Computed values

[DFT-r2SCAN] beta-silicon nitride (No. 176), nearest-neighbor Oᵢ–Oᵢ pair, overall spin moment 0 μB when the defect charge is 0, 1 μB when it is -1, metastable arrangement when it is -1 (remark: a lower electronic state was found; other motions may carry the capture; such barriers missed their lab check, and real ones can be far lower): Marcus capture barrier (electron capture at charge 0) = 1.01 eV
[DFT-HSE06] GaP (gallium phosphide), vanadium replacing Ga, net spin moment: 2 μB for charge 0, 3 μB for charge -1 (remark: such barriers missed their lab check, and real ones can be far lower): Marcus capture barrier (electron capture at charge 0) = 0.28 eV
[HISS] α-alumina (No. 167), point defect Ptᵢ, net spin moment: 1 μB for charge +1, 0 μB for charge 0 (remark: one vibration describes it poorly; such barriers missed their lab check, and real ones can be far lower): Marcus capture barrier (hole capture at charge 0) = 0.82 eV
[DFT-HSE06] rutile TiO2 (P42/mnm), Au on Ti's site, net spin 0 μB at charge -1 and 1 μB at charge -2 (remark: depends on the cell's size; a lower state was found; such barriers missed their lab check, and real ones can be far lower): Marcus capture barrier (electron capture at charge -1) = 0.00 eV
[DD-r²SCAN] hexagonal lanthanum oxide (No. 164), point defect Sb_La, overall spin moment 1 μB when the defect charge is -1, 0 μB when it is -2, metastable arrangement when it is -2 (remark: one charge is never the lowest (negative U); the host also self-traps holes; such barriers missed their lab check, and real ones can be far lower): Marcus capture barrier (hole capture at charge -2) = 1.75 eV
[DD-r²SCAN] m-hafnium oxide, nearest-neighbor Al_Hf–Al_Hf pair, overall spin moment 1 μB when the defect charge is -1, 0 μB when it is -2, metastable arrangement when it is -1 (remark: one charge is never the lowest (negative U); from an extrapolated curve; such barriers missed their lab check, and real ones can be far lower): Marcus capture barrier (electron capture at charge -1) = 2.45 eV
[DFT-r2SCAN] wurtzite GaN (P63mc), Al on Ga's site next to Li on Ga's site, net spin 1 μB at charge -1 and 0 μB at charge -2 (remark: from an extrapolated curve; such barriers missed their lab check, and real ones can be far lower): Marcus capture barrier (electron capture at charge -1) = 0.73 eV, classical capture barrier from the configuration-coordinate curves (hole capture at charge -2) = 0.08 eV, Marcus capture barrier (hole capture at charge -2) = 0.03 eV
[DFT-r2SCAN] Si (silicon), nearest-neighbor Se_Si–Sn_Si pair, net spin moment: 0 μB for charge +2, 1 μB for charge +1 (remark: such barriers missed their lab check, and real ones can be far lower): Marcus capture barrier (electron capture at charge +2) = 1.65 eV, classical capture barrier from the configuration-coordinate curves (hole capture at charge +1) = 0.38 eV, Marcus capture barrier (hole capture at charge +1) = 0.49 eV
[HISS] monoclinic gallium oxide, nearest-neighbor C_O–Hᵢ pair, O sublattice position coordinated by 3 Ga atoms, mean separation 1.91 Å, total spin magnetization 0 μB (charge state +1), 1 μB (charge state 0), metastable state of the +1 defect (remark: a lower electronic state was found; one charge is never the lowest (negative U); one vibration describes it poorly; the host also self-traps holes; from an extrapolated curve; such barriers missed their lab check, and real ones can be far lower): Marcus capture barrier (hole capture at charge 0) = 0.00 eV
[DFT-r2SCAN] GaAs (gallium arsenide), nearest-neighbor Zn_Ga–v_As pair, net spin moment: 0 μB for charge +2, 1 μB for charge +1 (remark: one charge is never the lowest (negative U); other motions may carry the capture; such barriers missed their lab check, and real ones can be far lower): Marcus capture barrier (electron capture at charge +2) = 0.05 eV
[HISS] alpha-quartz germanium dioxide (No. 152), point defect S_O, overall spin moment 0 μB when the defect charge is +2, 1 μB when it is +1, metastable arrangement when it is +1 (remark: it has rearranged away from the named sites; the same atoms are lower as another defect; such barriers missed their lab check, and real ones can be far lower): Marcus capture barrier (electron capture at charge +2) = 0.21 eV, classical capture barrier from the configuration-coordinate curves (hole capture at charge +1) = 0.89 eV, Marcus capture barrier (hole capture at charge +1) = 0.43 eV
[HISS] HfZrO4 (Pc), F on O's site next to interstitial H, on the O site with 1 Hf + 2 Zr neighbours at a mean 2.11 Å, net spin 1 μB at charge -1 and 0 μB at charge -2 (remark: one charge is never the lowest (negative U); one vibration describes it poorly; from an extrapolated curve; such barriers missed their lab check, and real ones can be far lower): Marcus capture barrier (electron capture at charge -1) = 0.21 eV